{"formula": "PbGeI4", "sg": "C2/m, monoclinic", "xc": "LDA", "remark": "doubtful: it includes the strain energy of another functional's geometry", "formation energy per atom [eV/atom]": -0.79}
{"formula": "Cu2SiTe3", "sg": "Imm2, orthorhombic", "case": "(100) facet, 4.2 Å film", "xc": "r2SCAN+SOC", "ionization potential [eV]": 4.74}
{"formula": "magnesium indium selenide (MgIn5Se8)", "sg": "I-4m2, tetragonal", "case": "neutral Se self-interstitial (Se(i)), 28-atom cell", "xc": "LDA", "electronic DOS in a window of about ±0.4 eV centered on the Fermi energy [states/eV per atom]": 0.120}
{"formula": "tin selenide (SnSe2)", "sg": "R-3m, rhombohedral", "case": "ultrathin sheet, 3 layers", "experiment": "SnSe2 (P-3m1): electron affinity 5.18 eV (n-type)", "xc": "MS-PBEl", "E_vac − E_CBM [eV]": 5.23}
{"formula": "copper indium manganese selenide (Cu2InMnSe4)", "sg": "I-42m, tetragonal", "case": "Mg-on-In substitution (Mg(In)), 1 in 4", "xc": "PBEsol", "a [Å]": 5.648, "unit-cell parameter c [Å]": 11.17, "average distance from the dopant site to its 4 nearest neighbors [Å]": 2.576, "ΔV/V (per-atom volumes) [%]": -0.909}
{"formula": "intermetallic NbIrNi4", "sg": "F-43m, cubic", "case": "neutral Nb vacancy defect (Vac(Nb)), 24-atom cell, from the pure elements", "xc": "HSE06", "remark": "doubtful: it includes the strain energy of another functional's geometry", "defect formation energy [eV]": 2.96}
{"formula": "Cd4SnSe5", "sg": "C2/m", "case": "neutral Cd vacancy (site 1 of 2), 30-atom cell", "xc": "LDA", "electronic DOS in a window of about ±0.4 eV centered on the Fermi energy [states/eV per atom]": 0.254}
{"formula": "MoRuNi", "sg": "P21/m", "case": "(010) surface, 8.4 Å film", "xc": "HSE06", "calculated band gap [eV]": 0.00}